{"formula": "Ca2LuTaO6", "sg": "P21/c", "xc": "r²SCAN", "average QTAIM charge of Ca [e]": 1.60, "average QTAIM charge of Lu [e]": 2.19, "average QTAIM charge of Ta [e]": 3.01, "average QTAIM charge of O [e]": -1.40}
{"formula": "Ni2Cu3Zn3", "sg": "P-62m", "xc": "r²SCAN", "N(EF) [per eV per atom]": 0.33}
{"formula": "AuGaI4", "sg": "I-4", "xc": "r2SCAN shifted to the HSE06 gap with spin–orbit coupling", "refractive index at 589 nm (E ⊥ c)": 2.44, "refractive index along the c axis at 589 nm": 2.46}
{"formula": "Y2NbRu5B2", "sg": "P4/mbm", "xc": "r²SCAN", "average interband ε₂ between 800 and 2500 nm": 34}
{"formula": "Ba2AuAl7", "sg": "P-4m2", "xc": "r²SCAN", "calculated band gap with SOC [eV]": 0.00}
{"formula": "BaGd2NiO5", "sg": "Immm", "xc": "r2SCAN+U", "average QTAIM atomic volume of Ba [Å3]": 23.4, "average QTAIM atomic volume of Gd [Å3]": 14.4, "average QTAIM atomic volume of Ni [Å3]": 8.6, "average QTAIM atomic volume of O [Å3]": 13.2}
{"formula": "Fr3YS3", "sg": "C2/m", "xc": "r2SCAN+rVV10", "hull distance [meV/atom]": 59, "volumetric mass density [g/cc]": 4.91, "E_form (SOC) [eV per atom]": -1.670}
{"formula": "BaSrSb3", "sg": "Pnna", "xc": "r2SCAN+rVV10", "average QTAIM charge of Ba [e]": 1.26, "average QTAIM charge of Sr [e]": 1.40, "average QTAIM charge of Sb [e]": -0.89}
{"formula": "Rb4PbBr6", "sg": "R-3c", "xc": "r2SCAN+rVV10", "average QTAIM atomic volume of Rb [Å3]": 29.0, "average QTAIM atomic volume of Pb [Å3]": 24.3, "average QTAIM atomic volume of Br [Å3]": 42.9}
{"formula": "Sr2CaTeO6", "sg": "R-3", "xc": "r²SCAN", "EFG Vzz (Sr) [×10²¹ V/m²]": 4.87, "η of the EFG at Sr": 0.00, "modulus of the strontium nuclear quadrupole coupling e²Qq/h [MHz]": 36.0, "Sr NQR frequency ν_NQR (highest line) [MHz]": 5.99, "EFG Vzz (Ca) [×10²¹ V/m²]": 1.23, "η of the EFG at Ca": 0.00}
{"formula": "CsCaErCl6", "sg": "P312", "xc": "r2SCAN+rVV10", "shortest Er–Cl distance [Å]": 2.61, "shortest Ca–Cl distance [Å]": 2.72, "shortest Cs–Cl distance [Å]": 3.43}
{"formula": "CaAg2F5", "sg": "Pbcn", "xc": "r²SCAN", "average QTAIM charge of Ag [e]": 1.03, "average QTAIM charge of Ca [e]": 1.66, "average QTAIM charge of F [e]": -0.74}
{"formula": "Al2Sn2Se5", "sg": "C2/m", "xc": "r2SCAN+rVV10", "average electron effective mass [m_e]": 0.41}
{"formula": "C4H4ClN3", "sg": "P21/c", "xc": "r2SCAN+rVV10", "number of electrons in occupied 2p states per C atom": 2.5, "carbon 2p band centre (filled states only, valence band top at zero) [eV]": -5.49, "number of electrons in occupied 1s states per H atom": 0.6, "hydrogen 1s band centre (filled states only, valence band top at zero) [eV]": -6.72, "number of electrons in occupied 2p states per N atom": 3.9, "nitrogen 2p band centre (filled states only, valence band top at zero) [eV]": -4.36}
{"formula": "La6Ge2RuS14", "sg": "P3", "xc": "r²SCAN", "rigidity modulus [GPa]": 33.2, "elastic modulus [GPa]": 84.7, "Poisson ratio": 0.27, "volumetric mass density [g/cc]": 4.70, "bulk modulus B [GPa]": 62.1, "universal anisotropy index (5G_V/GR + KV/KR − 6)": 0.11}
{"formula": "TiSnS3", "sg": "Pnma", "xc": "r2SCAN+rVV10", "hull distance [meV/atom]": 0.0, "energy of cohesion [eV per atom]": 4.64, "volumetric mass density [g/cc]": 4.06, "E_form (SOC) [eV per atom]": -1.114}
{"formula": "C14H10BrNS", "sg": "P-1", "xc": "r2SCAN+rVV10", "modulus of the sulfur nuclear quadrupole coupling e²Qq/h [MHz]": 27.0, "S NQR frequency ν_NQR (highest line) [MHz]": 14.7, "EFG Vzz (Br) [×10²¹ V/m²]": 72.7, "η of the EFG at Br": 0.07, "modulus of the bromine nuclear quadrupole coupling e²Qq/h [MHz]": 543, "Br NQR frequency ν_NQR (highest line) [MHz]": 272}
{"formula": "C12H8FN3", "sg": "P-1", "xc": "r2SCAN+rVV10 shifted to the HSE06 gap", "n(589 nm, E nearly ⊥ ac)": 1.55, "real part of the refractive index at 589 nm with the electric field 29° off the a axis": 2.06, "n(589 nm) at 36° from c": 2.39}
{"formula": "Sr2Pd3AgAl4", "sg": "P-4m2", "xc": "r²SCAN", "width of the photon-energy range with hyperbolic dispersion [eV]": 0.00, "average interband ε₂ between 800 and 2500 nm": 42}
{"formula": "Mg6AlBi", "sg": "Amm2", "xc": "r²SCAN", "average QTAIM charge of Al [e]": -2.36, "average QTAIM charge of Bi [e]": -2.30}
{"formula": "VMo2", "sg": "C2/m", "xc": "r²SCAN", "reflectance dip wavelength [nm]": 390, "reflectance at the dip [%]": 54}
{"formula": "SmHoCl3", "sg": "C2/m", "xc": "r2SCAN+rVV10 shifted to the HSE06 gap", "refractive index in the long-wavelength limit": 2.72, "ion-clamped dielectric constant": 7.40, "refractive index at a wavelength of 589 nm": 2.90, "double refraction at long wavelengths": 0.280, "Δn(589 nm)": 1.956, "E_onset (direct absorption, α = 1/μm) [eV]": 1.33}
{"formula": "LaVOTe2", "sg": "C2/m", "xc": "r²SCAN", "average QTAIM atomic volume of La [Å3]": 20.4, "average QTAIM atomic volume of V [Å3]": 11.7, "average QTAIM atomic volume of O [Å3]": 13.2, "average QTAIM atomic volume of Te [Å3]": 35.0}
{"formula": "Sr2MnNbO6", "sg": "I4/m", "xc": "r2SCAN+U", "formation energy per atom [eV per atom]": -3.02}
{"formula": "CsNpI6", "sg": "R-3m", "xc": "r2SCAN+rVV10", "net magnetic moment μ [μB/atom]": 0.28}
{"formula": "C7H8ClN3O4", "sg": "Cc", "xc": "r2SCAN+rVV10", "nearest-neighbour C–C distance [Å]": 1.37, "shortest C–Cl distance [Å]": 1.78}
{"formula": "C18H10N2O", "sg": "P-1", "xc": "r2SCAN+rVV10", "average electron effective mass [m_e]": 6.70}
{"formula": "NaGeO(AsO4)", "sg": "C2/c", "xc": "r²SCAN", "atomic volume [Å3/atom]": 11.1}
{"formula": "CeNpN3", "sg": "Pnma", "xc": "r²SCAN", "net magnetic moment μ [μB/atom]": 0.40}
{"formula": "Y3Ir2PtIn3", "sg": "P-62m", "xc": "r²SCAN", "unscreened Drude plasma frequency ħω_p [eV]": 3.73, "lowest unscreened intraband plasma energy over electric-field directions [eV]": 2.92, "lowest volume plasmon energy Ep [eV]": 13.85, "plasmonic FOM (−Re ε/Im ε) at 633 nm": 0.01, "solar-weighted absorptance of an optically thick sample [%]": 42, "visible light transmission (VLT) through a 10 nm film [%]": 30}
{"formula": "Ba2CuZnO4", "sg": "P4/mmm", "xc": "r²SCAN", "hull distance [meV/atom]": 81, "energy of cohesion [eV per atom]": 4.58, "volumetric mass density [g/cc]": 5.55}
{"formula": "V3B4", "sg": "Immm", "xc": "r²SCAN", "C11 [GPa]": 669, "C12 [GPa]": 144, "C13 [GPa]": 99.3, "C22 [GPa]": 518, "C23 [GPa]": 145, "C33 [GPa]": 679}